Computed values

Formula & Space group & System & Method & Remark & Result \\
\hline
BaLaY4O8 & P21/m & - & r²SCAN & - & volume 15.1 A^3/atom \\
ZrFe4P2 & P4_2/mnm & (110)-oriented surface & r²SCAN & - & specific surface energy 1.89 J/m^2 \\
Li2MgTi3O8 & P4332 & - & HSE06 & - & calculated minimum direct band gap 4.65 eV \\
Cs2TiTe3 & Cmcm & (112)-oriented surface & r2SCAN+rVV10 & - & specific surface energy 0.31 J/m^2 \\
Na2CdSiSe4 & Pmn2_1 & - & r²SCAN & - & volume 28.2 A^3/atom \\
PdCu2Be6 & R-3m & - & r2SCAN+rVV10 & - & volume 9.2 A^3/atom \\
NdBi2CuO4Cl2 & I-4m2 & - & HSE06 & 4f levels left out & calculated minimum direct band gap 1.88 eV \\
Cu3Ge2Nb2O12 & C2/m & - & r2SCAN+U & - & net magnetization 0.00 μB per atom \\
La2Pd6Ge & Fm-3m & - & r²SCAN & - & calculated density 9.47 g/cc; signed distance to the hull of all other phases (positive above) 25 meV/atom; cohesive energy 4.87 eV/atom; electronic density of states at the Fermi level N(E_F) 0.22 per eV per atom \\
ZrMnAl & Imma & - & r²SCAN & - & net magnetization 0.80 μB per atom \\
Y3AuO6 & P-1 & V_O[0], O-rich & r²SCAN & - & ΔE_f 2.70 eV \\
LaBi10AuTa4O28 & P1 & (011) surface & r²SCAN & - & specific surface energy 0.67 J/m^2 \\